freestanding (001)-oriented HfO2 thin film 6 cation layers thick, cut from the ferroelectric orthorhombic Pca2_1 phase, polar axis c, with 2 × (OH⁻ added on the positive face and H⁺ added on the negative face) per 26 Å² cell, faces named by its polarization as cut; r2SCAN+rVV10 (remark: not checked against measurements; the film left that phase as it relaxed, and what it became depends on the search); slab energy in excess of the bulk crystal and free H2O at 0 K, divided by the total area of both surfaces: 0.489 J/m^2; ΔE vs. bulk m-phase (P21/c) and free H2O at 0 K: 178.0 meV per cation